Simulation summary

formula; symmetry; case; method; remark; result
the reaction SiI3CH3* → SiI2CH3* + I* on Si-terminated Mo5Si3(110); -; -; optB88-vdW//rev-vdW-DF2; "the same calculation in rev-vdW-DF2 missed its lab check; DFT didn't follow the whole path"; "activation barrier from the adsorbed reactant 0.13 eV; energy of the transition state relative to the gas-phase reactant -0.79 eV"
dititanium nitride; P42/mnm, #136; Cr(i) diffusion; PBEsol on r2SCAN geometries; "not checked against measurements; a lower path may be missing"; "migration barrier (along [001]) 0.26 eV; upper bound on the migration barrier (in all three dimensions) 2.21 eV; solution energy at the highest saddle (against bulk Cr) 4.68 eV"
amorphous In-Ga-Zn oxide (In:Ga:Zn = 2:1:3); -; "Zn atom (bonded to 4 O; 2.14 Å from the defect) at an O vacancy holding one H (charge +1; as H on metal; the missing O was bonded to 1 Ga and 2 Zn; nearest metals Ga at 1.8 Å, Zn at 1.9 Å, Zn at 2.1 Å, Zn at 2.9 Å and Ga at 3.3 Å)"; LAK on r2SCAN geometries; "such values missed their lab check; a learned potential made the glass"; quadrupole coupling C_Q of ⁶⁷Zn 17.1 MHz
monoclinic zirconium(IV) oxide; P21/c, #14; Ir(Zr) defect, charge +1, spin 1, about C1 symmetry, nucleus: O with 1 Ir at 1.98 Å and 2 Zr at 2.20 to 2.22 Å, 1.98 Å from the atom with the most spin; PBEsol on HSE06 geometries; the ground state is unsure; "isotropic ¹⁷O hyperfine coupling a -2.83 MHz; axial ¹⁷O hyperfine coupling b (A∥ = a + 2b) -9.73 MHz; quadrupole coupling eQVzz/h of ¹⁷O -5.95 MHz; net spin on the atom (in its Voronoi cell) 0.127 electrons"
the gas-phase dissociative electron attachment e⁻ + NbCl5(py) → NbCl4(py)⁻ + Cl; -; py: pyridine; B2GP-PLYP-D3(BJ)//ωB97X-D3(BJ); not checked against measurements; thermochemical threshold energy at 0 K 1.00 eV
carborundum; F-43m, #216; substitutional Ta on the Si site at the C core of the Lomer edge dislocation, Burgers vector 1/2⟨110⟩, line along ⟨110⟩, glide plane (001), core structure: 5/7 ring, one defect per 12.3 Å of line; DFT (r2SCAN); "this method missed its lab check in Si; the crystal between the cell's cores is strongly sheared"; "binding energy to the dislocation (positive if they attract, Fermi level 0.34 eV above the valence band) 1.33 eV; binding energy to the dislocation (positive if they attract, Fermi level 1.66 eV above the valence band) 1.45 eV"
β-Si3N4(0001) (NH2: 6.0/nm², NH: 6.0/nm²); -; reaction N-H* + AlBr3 → N-AlBr2* + HBr (first ligand exchange), periodic cell with a 1.50 nm² cross section; HSE06-D3(BJ)//r2SCAN+rVV10 with a ωB97M-V cluster correction; not checked against measurements; "adsorption energy before reaction (negative if bound) -2.50 eV; reaction energy (from the separated reactants to the separated products) -0.76 eV; reaction energy (from the separated reactants to the adsorbed products, before desorption) -1.15 eV; desorption energy of the gaseous product 0.39 eV"
alpha-quartz silicon(IV) oxide; -; C(O)-Cu(i) pair, overall spin moment 0 μB when the defect charge is +3, 1 μB when it is +2, metastable arrangement when it is +2; HISS; "the same atoms are lower as another defect; the pair isn't bound at some charges; an unsure charge correction"; "mass-weighted displacement ΔQ between the charge states (+3/+2) 7.21 amu^½ Å; largest displacement of an atom between the charge states (+3/+2) 0.83 Å"
HfO2/SiO2 gate stack on Si0.5Ge0.5(001) biaxially strained to Si; -; "O atom (bonded to 1 Si at 1.60 Å and 2 Hf at 2.09 to 2.23 Å; 0.1 Å into the amorphous HfO2 from the SiO2/HfO2 interface nearest the channel's lower face) in a stack"; r2SCAN ΔSCF on HSE06 geometries; "atoms' shifts narrowly missed their lab check; one small model of the interface; the alloy is an ordered stand-in; includes this model's interface dipole"; core-level O 1s binding-energy shift (relative to the mean line inside the amorphous SiO2 on the channel's upper face) -0.58 eV
GaMe3 adsorbed on bare GaP(110); -; coverage 0.80 per nm², intact; RPBE-D3//r2SCAN+rVV10; "the same calculation in r2SCAN+rVV10 missed its lab check; at best metastable, as a reacted form is lower in r2SCAN+rVV10"; adsorption energy (negative if bound) -0.82 eV
surface step Co(CH2CHCH2)(CO)3(ads) → Co(CO)3(ads) + CH2CHCH2(ads) on Co/Si-terminated CoSi(100) with a preadsorbed H coverage of 15.4 nm⁻²; -; simulation cell of 1.56 nm² in the surface plane; RPBE//rev-vdW-DF2; DFT didn't follow the whole path; "energy of the transition state relative to the gas-phase reactant 1.79 eV; energy of the transition state less that on the clean surface, both relative to the gas 0.86 eV"
the aqueous cleavage of the Si-Ge bond of Si(GeH3)2(OH)-GeH3 (a cluster model of SiGe) by NH2O⁻; -; 3 further explicit waters, etchant at 1 mol/L, associative path; PBE0-D3(BJ)/SMD//B3LYP-D4; "this method missed its lab check; the change with temperature is unreliable; ωB97M-V's barriers for Ge and SiGe are far above those from measured etch rates"; log10 of the Eyring rate per bond in s⁻¹ (80 °C, 1 mol/L of etchant) 6.0
alpha-Al2O3; R-3c; Y on Al's site next to a vacancy of O, net spin 0 μB at charge 0 and 1 μB at charge -1; DD-r2SCAN; -; "mass-weighted displacement ΔQ between the charge states (0/-1) 1.89 amu^½ Å; largest displacement of an atom between the charge states (0/-1) 0.17 Å"
adsorbate-free Co(0001); -; Mg atom (bonded to 3 C, and to 3 Co of the surface) of intact adsorbed MgCp2, at a coverage of 1.19/nm²; RPBE ΔSCF on r2SCAN+rVV10 geometries; "not checked against measurements; partly dissociated, with a bond stretched by over 18%; at best metastable, as a reacted form is lower"; core-level Mg 2p3/2 binding-energy shift (relative to Mg bonded to 10 C in gaseous MgCp2, after adding the adsorbate-free surface's work function) -1.68 eV
Co(iPr-amd)2 adsorbed on Si-terminated CoSi2(111) precovered with 6.1 H per nm²; -; 1.49 nm² cell, iPr-amd: N,N'-diisopropylacetamidinate; r2SCAN+rVV10//rev-vdW-DF2; "the same calculation in rev-vdW-DF2 missed its lab check on clean surfaces; may be bound too weakly, as this method favours another spin"; "adsorption energy (negative if bound) -1.97 eV; change in adsorption energy from the clean surface (positive if weaker) 0.75 eV"
zinc monoxide; -; Cu(Zn)-S(O) pair, charge +1, spin 1, about Cs symmetry, nucleus: S with 1 Cu at 2.24 Å and 3 Zn at 2.29 Å, part of the defect, 2.24 Å from the atom with the most spin; hybrid DFT (HSE06); the isotropic part lacks core polarization; "isotropic ³³S hyperfine coupling a 16.2 MHz; axial ³³S hyperfine coupling b (A∥ = a + 2b) 19.9 MHz"
hafnium zirconate; Pc, #7; N(O)-Sc(Hf) pair, polar orthorhombic phase, Hf and Zr in alternate (001) planes, charge 0, on the O site with 2 Hf at 2.04 to 2.13 Å and 1 Zr at 2.17 Å, atom: N with 1 O at 1.52 Å, 1 Hf at 2.13 Å, 1 Sc at 2.21 Å and 2 Zr at 2.25 to 2.84 Å, part of the defect; r2SCAN ΔSCF; such values missed their lab check; "core-level N 1s binding-energy shift (relative to N on O's site at charge -1) 2.33 eV; initial-state part of the N 1s shift (relative to N on O's site at charge -1) 2.11 eV; final-state (screening) part of the N 1s shift (relative to N on O's site at charge -1) 0.22 eV"
non-crystalline In–Ga–Zn oxide with [In]:[Ga]:[Zn] = 10:1:1; -; "metal with a share of the trapped electrons at an O vacancy holding one H (charge -1; with two electrons trapped on metals)"; LAK on r2SCAN geometries; "such values missed their lab check, which had only other elements; a learned potential made the glass; most sites may ionize in a larger cell; some sites aren't minima in HSE06; some sites include a lasting rearrangement of the glass; most sites are probably less stable than at charge +1"; "size of the quadrupole coupling C_Q of ¹¹⁵In (mean over 33 sites where that is In) 240 MHz; size of the quadrupole coupling C_Q of ¹¹⁵In (lowest of 33 sites where that is In) 95 MHz; size of the quadrupole coupling C_Q of ¹¹⁵In (highest of 33 sites where that is In) 473 MHz; scatter (1σ) of the size of the quadrupole coupling C_Q of ¹¹⁵In (over 33 sites where that is In) 87 MHz; size of the quadrupole coupling C_Q of ¹¹⁵In (mean over the 6 sites where it's bonded to 3 O) 233 MHz; size of the quadrupole coupling C_Q of ¹¹⁵In (mean over the 4 sites where it's bonded to 3 O and 1 H) 194 MHz"
thermal ALD of Ru on Ru(0001) from Ru(cymene)(tmm), then HCOOH; -; doses: 10 Pa for 2 s then 100 Pa for 10 s, with 5 s purges, cymene: p-cymene, tmm: trimethylenemethane; a mean-field microkinetic model on r2SCAN+rVV10//rev-vdW-DF2 (worse than guessing on published processes); "this model missed its lab check; the model has no sink for the precursor's carbon, so any that stays limits growth; no growth of Ru, with solid C favoured; that may be false, as this functional puts deposition too far uphill"; "net Ru growth per cycle (100 °C) 0.0089 atoms/nm²; net Ru growth per cycle (300 °C) 0.022 atoms/nm²"
the reaction ScCp2Cl* → ScCpCl* + (Cp)* on Al/Sc-terminated Al3Sc(111) precovered with 10.3 Sc per nm²; -; 2.03 nm² cell; r2SCAN+rVV10//rev-vdW-DF2; "the same calculation in rev-vdW-DF2 missed its lab check on clean surfaces' barriers; may include the slab's own magnetism; the program warned about an electronic state; DFT didn't follow the whole path; it binds differently on the clean surface; the clean surface's value is doubtful"; energy of the transition state less that on the clean surface, both relative to the gas -1.76 eV
dinickel silicide; Pnma, #62; Mn(Ni) defect, lowest-energy inequivalent site; DFT (r2SCAN); -; "Bader charge of Mn 0.64 e; magnetic moment of Mn 3.15 μB; relaxation volume 3.8 Å³; shortest Mn-Si distance 2.44 Å; shortest Mn-Ni distance 2.52 Å"
Rh(100) surface step *Rh(acac)2 → *Rh(CH3C(O)CHC(CH2)O)(acac) + *H; -; acac: acetylacetonate; harmonic transition-state theory on rev-vdW-DF2; this method missed its lab check on barriers; "log10 of the forward rate constant in s⁻¹ (200 °C) 10.3; log10 of the forward rate constant in s⁻¹ (300 °C) 10.7; log10 of the forward rate constant in s⁻¹ (400 °C) 11.0; log10 of the backward rate constant in s⁻¹ (300 °C, per site at unit coverages) 6.8"
S adatom on bare GaN(10-10); -; -; transition-state theory on rev-vdW-DF2 with r2SCAN+rVV10's prefactor; "the same calculation in r2SCAN+rVV10 missed its lab check on barriers; assumes that the spin changes freely along the path"; "rate per path of hopping in the easiest direction (25 °C) 4.8e-14 s⁻¹; rate per path of hopping in the easiest direction (100 °C) 1e-08 s⁻¹; rate per path of hopping in the easiest direction (250 °C) 0.013 s⁻¹; rate per path of hopping in the easiest direction (400 °C) 30 s⁻¹"
cubic yttrium sesquioxide; Ia-3, #206; Ca(Y) defect, 6-fold O-coordinated Y site, mean distance 2.28 Å, total magnetic moment 1 μB for q = 0 and 0 μB for q = -1; DD-r2SCAN; the same atoms are lower as another defect; "mass-weighted displacement ΔQ between the charge states (0/-1) 2.85 amu^½ Å; largest displacement of an atom between the charge states (0/-1) 0.16 Å"
In-Zn-O in the amorphous phase (In:Zn at. ratio 1:2); -; O atom (bonded to 1 In and 3 Zn at 1.90 to 2.22 Å), defect-free, melt-quenched sample 5; DFT (r2SCAN); "such values missed their lab check; a learned potential made the glass"; "quadrupole coupling C_Q of ¹⁷O 1.70 MHz; field-gradient asymmetry η 0.59"
hexagonal boron nitride; -; B(N)-v(N) pair, at the measured lattice, charge +1, atom: B with 2 N at 1.37 to 1.38 Å, 1.6 Å from the defect; DFT (r2SCAN); leaves out electrons in basins with no nucleus; "Bader charge of B (ground state) 2.01 e; change in the Bader charge of B (from the perfect crystal) -0.21 e"
TS1 for HF cleavage of the Si-C bond in Si(OH)3-CH3, a cluster model of low-k organosilicate glass, in water; -; "2 further explicit waters, etchant at 1 mol/L, associative path; at this point: Si-F forms and 2 H transfers"; ωB97M-V/SMD//B3LYP-D4; -; "Si-C Wiberg bond order (bond to the leaving group) 0.76; intrinsic atomic orbital charge on the central Si 1.82 e; intrinsic atomic orbital charge on the leaving C -0.93 e; Si-F Wiberg bond order (forming bond) 0.35"
reaction SiH3CH3* → CH3* + SiH3* on Si-terminated C54-TiSi2(111) precovered with 10.3 CH3 per nm²; -; simulation cell of 1.36 nm² in the surface plane; harmonic transition-state theory on RPBE//rev-vdW-DF2; "the layer has a lower arrangement that the search missed; the surface itself rearranges; counts from the reactant's rearranged layer; may include a further rebuilding of the surface; the barrier may be too low, as DFT didn't follow the whole path"; log10 of the reaction probability per collision from the gas (300 °C, if the layer doesn't block it) -32.8
non-crystalline In–Ga–Zn oxide with [In]:[Ga]:[Zn] = 1:4:1; -; "O vacancy holding one H (charge 0; as H on metal; the missing O was bonded to 2 Ga and 1 Zn; nearest metals Ga at 1.8 Å, Ga at 1.9 Å, Zn at 2.1 Å, Zn at 3.5 Å and In at 3.7 Å)"; hybrid DFT (HSE06); "not checked against measurements; a learned potential made the glass; it may ionize in a larger cell"; energy relative to the mean of the two neighbouring charge states (positive if this form is never stable) 0.29 eV
bare Si(111) reconstructed 2×2 with adatoms and rest atoms; -; "Cl atom (in CH3AlCl; bonded to Al, and to Si of the surface) of reacted AlMe2Cl (split into CH3AlCl (on Si) and CH3 (on Si)), at a coverage of 0.65/nm²"; r2SCAN ΔSCF on r2SCAN+rVV10 geometries; "not checked against measurements; the real surface's full reconstruction is left out; other products may be lower"; "core-level Cl 2p3/2 binding-energy shift (relative to Cl bonded to Al in gaseous AlMe2Cl) -0.64 eV; initial-state part of the Cl 2p3/2 shift (relative to Cl bonded to Al in gaseous AlMe2Cl) 1.92 eV; final-state (screening) part of the Cl 2p3/2 shift (relative to Cl bonded to Al in gaseous AlMe2Cl) -2.56 eV"
monoclinic Al7BN8; Cm; erbium on the boron site, chemically ordered alloy, elemental reservoirs (Δμ_i = 0 for all species); hybrid DFT (HSE06); "the guest's 4f shell is frozen; not checked against measurements"; "formation energy with Fermi level in mid gap -2.24 eV; most stable charge with Fermi level in mid gap 0.00 e; formation energy with Fermi level at valence band top (charge 0) -2.24 eV"
otherwise unpassivated AlAs(110) surface; -; "reaction AsH2C(CH3)3(g) + CH3* → AsHC(CH3)3* + CH4(g) (exchange with a surface group; the molecule's H atom bonds to the surface group's C atom, and the rest of the molecule stays on the surface) at a surface Al atom, H adsorbed on a neighbouring As atom, 1.36 nm² slab cell"; transition-state theory on rev-vdW-DF2//r2SCAN+rVV10; not checked against measurements; "log10 of the rate constant of crossing the barrier in s⁻¹ (from the adsorbed state, 400 °C) 4.8; log10 of the rate constant of crossing the barrier in s⁻¹ (from the adsorbed state, 550 °C) 6.2; log10 of the rate constant of crossing the barrier in s⁻¹ (from the adsorbed state, 700 °C) 7.1"